DFT results

We ran r2SCAN on a neutral Al_Zr center (site 2 of 5) in ScZr₁₂Al₃ [P4/mmm, tetragonal] (calculated in a cell of 32 atoms) and found that its D(E) averaged from about 0.4 eV below to about 0.4 eV above E_F is 0.946 states/eV per atom.
When a Li_V center (7-fold site) in V₅S₄ [I4/m, tetragonal] (on 1 of 15 sublattice sites) is calculated with r2SCAN+SOC (remark: doubtful: the average over energy may be far from the value at the Fermi level itself, and can even change the other way), the D(E) averaged from about 0.4 eV below to about 0.4 eV above E_F is 0.556 states/eV per atom.
When Au₂PdCu₃ [P4/mmm, tetragonal] is calculated with PBEsol, the D(E) averaged from about 0.4 eV below to about 0.4 eV above E_F is 0.317 states/eV per atom.
When HfTiP [P31m] is calculated with EV93, the D(E) averaged from about 0.4 eV below to about 0.4 eV above E_F is 0.813 states/eV per atom.
When a Bi_Sn center in Zr₅BSn₃ [P6₃/mcm, hexagonal] (on 1 of 12 sublattice sites) is calculated with r2SCAN, the D(E) averaged from about 0.4 eV below to about 0.4 eV above E_F is 0.565 states/eV per atom.
We ran r2SCAN on a neutral V_Ru center in Mn₂RuZnN [P4/mmm, tetragonal] (calculated in a cell of 40 atoms) and found that its D(E) averaged from about 0.4 eV below to about 0.4 eV above E_F is 0.489 states/eV per atom, its total magnetization of the cell is 0.000 μB and its maximum local spin moment is 3.227 μB.
We ran r2SCAN on a neutral Rh_Nb center in NbRhCo₄ [F4̄3m, cubic] (calculated in a cell of 24 atoms) and found that its D(E) averaged from about 0.4 eV below to about 0.4 eV above E_F is 0.937 states/eV per atom, its electron spin polarization in an energy window around E_F is -53.16 %, its total magnetization of the cell is 28.9 μB and its maximum local spin moment is 1.808 μB.
When a Mn_Ti center in Ti₂NbSi₂ [P4/mbm, tetragonal] (on 1 of 12 sublattice sites) is calculated with PBEsol, the D(E) averaged from about 0.4 eV below to about 0.4 eV above E_F is 0.532 states/eV per atom, the electron spin polarization in an energy window around E_F is 7.79 %, the total magnetization of the cell is 1.47 μB and the maximum local spin moment is 1.839 μB.
When a Cd_Sn center (site 1 of 3) in CaNb₆Sn₆ [P6/mmm, hexagonal] (on 1 of 12 sublattice sites) is calculated with PBEsol, the D(E) averaged from about 0.4 eV below to about 0.4 eV above E_F is 0.649 states/eV per atom.
When TaPt₂SSe₅ [P3m1, trigonal] is calculated with rev-vdW-DF2, the D(E) averaged from about 0.4 eV below to about 0.4 eV above E_F is 0.271 states/eV per atom.
We ran r2SCAN+D3(BJ) on Ba2Ru3O10 [P-1] and found that its D(E) averaged from about 0.4 eV below to about 0.4 eV above E_F is 0.559 states/eV per atom.
When TiZr₂TaSe₈ [C2/m, monoclinic] is calculated with MS-B86bl, the D(E) averaged from about 0.4 eV below to about 0.4 eV above E_F is 0.344 states/eV per atom.
We ran PBEsol on a Sn_In center in Ba₃InO [R3̄m, rhombohedral] (on 1 of 7 sublattice sites) and found that its D(E) averaged from about 0.4 eV below to about 0.4 eV above E_F is 0.723 states/eV per atom.
When Ge substituting for Au in TiAu2 [I4/mmm] (1 in 18) is calculated with r2SCAN, the D(E) averaged from about 0.4 eV below to about 0.4 eV above E_F is 0.534 states/eV per atom, the electron spin polarization in an energy window around E_F is 32.33 %, the total magnetization of the cell is 6.054 μB and the maximum local spin moment is 0.846 μB.
When a neutral Hᵢ center in Sc₆In₂N [Fm3̄m, cubic] (calculated in a cell of 36 atoms) is calculated with HSEsol, the D(E) averaged from about 0.4 eV below to about 0.4 eV above E_F is 0.719 states/eV per atom.
When MnSb2 [Pa-3] is calculated with r2SCAN, the D(E) averaged from about 0.4 eV below to about 0.4 eV above E_F is 0.373 states/eV per atom, the electron spin polarization in an energy window around E_F is 12.28 %, the Voigt–Reuss–Hill shear modulus is 28.56 GPa, the polycrystalline Young's modulus (Hill) is 73.97 GPa, the C11 is 112.0 GPa and the C12 is 34.27 GPa.
We ran BEEF-vdW on Sc₆Ru₄Ir [Imm2, orthorhombic] and found that its D(E) averaged from about 0.4 eV below to about 0.4 eV above E_F is 0.656 states/eV per atom and its enthalpy of mixing ΔH_mix from the Immm end members Sc₆Ir₅ and Sc₆Ru₅ is 0.155 meV per atom.
We ran HISS on a Co_Ti center in 1T-titanium ditelluride [P3̄m1, trigonal] (on 1 of 9 sublattice sites) and found that its D(E) averaged from about 0.4 eV below to about 0.4 eV above E_F is 0.161 states/eV per atom.
When Au₂In₃ [P3̄m1, trigonal] is calculated with vdW-DF-cx, the D(E) averaged from about 0.4 eV below to about 0.4 eV above E_F is 0.373 states/eV per atom.
We ran PBEsol on Mn2FePt4Ni4 [Immm] and found that its D(E) averaged from about 0.4 eV below to about 0.4 eV above E_F is 1.298 states/eV per atom, its electron spin polarization in an energy window around E_F is 4.57 %, its maximum local spin moment is 3.167 μB and its enthalpy of mixing ΔH_mix from the Immm end members Fe₃Pt₄Ni₄ and Mn₃Pt₄Ni₄ is 5.399 meV per atom.
When MgCu₈In₃ [Cm, monoclinic] is calculated with PBEsol, the D(E) averaged from about 0.4 eV below to about 0.4 eV above E_F is 0.350 states/eV per atom.
When a Hg_Au center (next to 4 In and 4 Sb) in Au₃In₃BiSb₂ [P3m1, trigonal] (on 1 of 12 sublattice sites) is calculated with PBEsol, the D(E) averaged from about 0.4 eV below to about 0.4 eV above E_F is 0.431 states/eV per atom.
We ran AM05 on Ba3Ag8 [Immm] and found that its D(E) averaged from about 0.4 eV below to about 0.4 eV above E_F is 0.389 states/eV per atom.
We ran HSE06 on a Ti_Zr center in ZrNbSi₂As₂ [P4mm, tetragonal] (on 1 of 4 sublattice sites) and found that its D(E) averaged from about 0.4 eV below to about 0.4 eV above E_F is 0.225 states/eV per atom.